| Formula | Space group | Functional | Remark | low-frequency dielectric constant | experiment |
|---|---|---|---|---|---|
| AlSb | No. 216 | PBEsol | doubtful | 13.2 | static permittivity 11.22 (298 K) |
| Ba3RaTe4 | No. 221 | PBEsol | - | 13.1 | - |
| GaAl4Sb5 | No. 119 | PBEsol | doubtful | 14.6 | - |
| GaBN2 | No. 156 | PBEsol | - | 10.5 | - |
| Zn3V2O8 | No. 166 | r2SCAN+D3(BJ)-ATM | - | 12.0 | - |
| ZnCd3O8 | R-3 | PBEsol | - | 10.6 | - |
| Mg4Se3S | Pm-3m | PBEsol | - | 19.0 | - |
| CaZn7O8 | No. 156 | PBEsol | doubtful | 9.9 | - |